AgCuPS₄ (space group I4̄), under biaxial strain of +1.5% in the (001) plane, other dimensions fixed; r²SCAN; mean distance to the nearest neighbour: 2.155 Å; shortest distance from P to its first shell of neighbours: 2.050 Å; longest distance from P to its first shell of neighbours: 2.050 Å
scandium oxyorthosilicate (Sc₂SiO₅) (space group Pnma); GGA-PBEsol; onset of strong absorption (10 per μm): 4.773 eV; reflectance at 589 nm: 11.04 %; refractive index at 589 nm: 1.996; extinction coefficient at 589 nm: 0.000; refractive index at 193 nm: 2.305; extinction coefficient at 193 nm: 1.048 [measured: Sc2SiO5 (monoclinic C2/c): refractive index = 1.84 (single crystal, middle principal value)]
NiAs-type niobium monosulfide, -0.75% axial strain in the [112̄0] direction; r²SCAN; density of states within about 0.2 eV of the Fermi level: 0.658 states/eV per atom; mean Fermi velocity: 5.360 10⁵ m/s; energy relative to the unstrained cell: 0.459 meV/atom; uniaxial stress, positive in tension: -1.249 GPa
Ca₂HfO₄ (space group I4/mmm), P = 15 GPa; GGA-PBEsol; volume: 12.8 Å³/atom
V₂FePt₅ (space group Cmmm); GGA-PBEsol (remark: doubtful); lattice constant a: 5.385 Å; lattice constant b: 7.696 Å; lattice constant c: 5.403 Å; density: 16.81 g/cm³; mean distance to the nearest neighbour: 2.671 Å
germanium(IV) sulfide (GeS₂) (space group P4₂/nmc); HSE06+D3; theoretical smallest direct gap: 2.634 eV; hole mass (harmonic mean over directions): 1.061 m_e
CaAt2 (space group P-3m1), +2% biaxial strain in the (0001) plane; r²SCAN+D3(BJ); electron effective mass: 0.22 m_e
Os₂Sb₂TeS (space group P1̄), -2.4% axial strain in the [010] direction; r²SCAN; volume: 20.4 Å³/atom
Mo₁₀Si₆C (space group P3̄1m); r²SCAN; lattice constant a: 7.313 Å; lattice constant c: 5.053 Å; density: 8.089 g/cm³; mean distance to the nearest neighbour: 2.378 Å
Ir₅Ni (space group Pm), P = 4 GPa; GGA-PBEsol; density of states within about 0.2 eV of the Fermi level: 1.314 states/eV per atom
Sn₄Si₃Ge (space group P3m1); PET-OMAD-S (machine-learned potential); volume: 27.2 Å³/atom
GeSbGaTe₄, freestanding sheet; GGA-PBEsol (remark: doubtful: the gap is so narrow that the bands may be crossed or inverted); theoretical smallest direct gap: 0.469 eV